formula, system, theory, lowest Wiberg bond index (WBI) among the Bi–carboxyl O bonds, largest Wiberg bond index between Bi and a carboxyl O of the ligand, lowest Bi–OH2 Wiberg bond index, maximum Bi–OH₂ Wiberg bond index
aqueous [Bi(C2O4)2(H2O)3]⁻, "distorted pentagonal bipyramidal, singlet, ligand bound by 4 carboxyl O; ligand, in any protonation state: oxalate", ωB97M-V/SMD//B3LYP-D4 with no outer waters, 0.30, 0.41, 0.15, 0.16